DFT results

| formula | system | functional | remark | Δ(E<sub>VBM</sub> − E<sub>F</sub>) on switching on spin-orbit coupling for the pristine host in the rigid-band approximation (RBA) at the same p-type carrier density [eV] |
|---|---|---|---|---|
| GaP (F-43m) with Ge replacing 1.56% of the P atoms (3.9×10²⁰ cm⁻³) | periodic array of neutral dopants, at the undoped r2SCAN lattice | r2SCAN | not checked against measurements | 0.026 |